rhombohedral B<sub>5</sub>Bi<sub>2</sub>As<sub>2</sub>Sb [R3m, No. 160] was studied in HISS, where its V/N equals 16.8 Å3/atom.

TaPt2 [I4/mmm] was studied in PET-OMat-S (machine-learned potential) (remark: without LO-TO splitting), where its ω<sub>max</sub>(Γ) equals 171 cm^-1.